Calculated properties

PBEsol on HSE06 geometries run on wurtzite zinc oxide in P6₃mc, #186, Li at an interstitial site complexed with Zn-site Ag (Liᵢ–Ag_Zn), charge +1, spin 1/2, about Cs symmetry, nucleus: Zn with 4 O at 1.94 to 2.03 Å, 2.79 Å from the atom with the most spin finished: ⁶⁷Zn electric quadrupole coupling e²qQ/h = 11.1 MHz, atomic spin population (Voronoi partitioning) = 0.015 electrons